Simulation summary

- tetragonal Sc-Hf-Pt compound ScHf3Pt12 (space group #123): DFT-r2SCAN 450 nm reflectance 58 %, 550 nm reflectance 53 %, 633 nm reflectance 60 %, 650 nm reflectance 60 %
- Ca2SnSb4 (space group P-4m2): r2SCAN+rVV10 450 nm reflectance 45 %, 550 nm reflectance 37 %, 633 nm reflectance 43 %, 650 nm reflectance 46 %
- cubic Ti-Ru-Ir compound Ti2RuIr (space group #225): DFT-r2SCAN 450 nm reflectance 56 %, 550 nm reflectance 53 %, 633 nm reflectance 54 %, 650 nm reflectance 53 %
- monoclinic Y-Au-Al compound Y3Au7Al4 (space group #12): DFT-r2SCAN 450 nm reflectance 54 %, 550 nm reflectance 58 %, 633 nm reflectance 61 %, 650 nm reflectance 61 %